First-principles data

1. Au4ZrMg (C2/m): DFT (r2SCAN) G 44 GPa, Young modulus 119 GPa
2. Ru2MgSc3 (P4/mmm): DFT (r2SCAN) G 43 GPa, Young modulus 111 GPa